DFT results

HF$_{2}$⁻ attack on a Ga(OH)F(H$_{2}$O)-NHGa(OH)$_{2}$(H$_{2}$O) cluster representing GaN with Ga–N bond rupture in aqueous medium, 3 additional explicit water molecules, 1 M etchant, pathway in which the metal first binds the incoming group
functional: ωB97M-V/C-PCM//B3LYP-D4
remark: this method missed its lab check; the change with temperature is unreliable; the metal has fewer neighbors than in many solids, so may react far more easily than its film; the metal may hold too few waters; ωB97M-V's barriers on metals are below measured ones; forms with a further bridge, which can be much lower, were left out
log₁₀(k$_{TST}$/s⁻¹) per bond (80 °C, [etchant] = 1 M): 3.2

oxidation of the Si–Ge bond in SiGe (modeled as a SiH$_{3}$-GeH$_{3}$ cluster) by H$_{2}$O$_{2}$ together with F⁻ in aqueous solution, nonconcerted oxidation, 3 additional explicit H₂O, 1 M preformed etchant complex
functional: LC-ωPBE-D3(BJ)/SMD//B3LYP-D4
remark: this method missed its lab check; the change with temperature is unreliable; ωB97M-V's barriers for Ge and SiGe are far above those from measured etch rates
base-10 logarithm of the per-bond Eyring rate in s⁻¹ at 80 °C and a pre-associated etchant concentration of 1 mol L⁻¹: -7.1

peracetic acid (PAA) oxidation of the Si–Si bond of the Si model cluster SiF$_{3}$–SiH(SiH$_{3}$)$_{2}$ in aqueous solution, 3 more waters included explicitly, 1 mol dm⁻³ etchant, oxidation proceeds stepwise
functional: LC-ωPBE-D3(BJ)/SMD//B3LYP-D4
remark: this method missed its lab check; the change with temperature is unreliable
log₁₀(k$_{TST}$/s⁻¹) per bond (80 °C, [etchant] = 1 M): 1.5

HF-induced splitting of Si(OH)$_{3}$-OSi(OSiH$_{3}$)$_{3}$ (SiO$_{2}$ model cluster) at its Si–O bond with H$_{3}$O⁺ as co-reactant under aqueous conditions, associative mechanism, 3 additional explicit waters, preformed etchant complex at 1 mol/L
functional: LC-ωPBE-D3(BJ)/SMD//B3LYP-D4
remark: this method missed its lab check; the change with temperature is unreliable
base-10 logarithm of the per-bond Eyring rate in s⁻¹ at 80 °C and a pre-associated etchant concentration of 1 mol L⁻¹: 1.3